Calculated properties

[r²SCAN] 3C-SiC, Mg at the C position (Mg_C), uncharged defect, magnesium relaxed away from the ideal site, effectively an interstitial with an adjacent vacancy: Mg displacement from the ideal lattice site = 1.35 Å